Formula  Case  Functional  Remark  A<sub>iso</sub>(¹¹⁵In) [MHz]  Weakest principal hyperfine coupling to the indium-115 nucleus [MHz]  Intermediate-magnitude principal value of the ¹¹⁵In hyperfine tensor [MHz]  Largest-magnitude principal value of the ¹¹⁵In hyperfine tensor [MHz]
amorphous InGaZnO<sub>4</sub> generated with a cooling rate of 270 K/ps  In atom (neighbours O at 2.06, 2.11, 2.16, 2.19 and 2.23 Å; nearest metal In at 3.22 Å; 4.35 Å from the defect) at an O vacancy (charge +1; the missing O was bonded to 3 In and 1 Ga; nearest metals In at 2.1 Å, In at 2.3 Å, Ga at 2.7 Å, In at 2.8 Å and In at 3.6 Å)  LAK on r2SCAN geometries  not checked against measurements; a learned potential made the glass; it may ionize in a larger cell; the isotropic part lacks core polarization; this form is never the stable one in HSE06  132  130  130  135